1. LaNiP2Pd (I-4m2, No. 119): DFT-PBEsol resistivity at 300 K 27.1 μΩ cm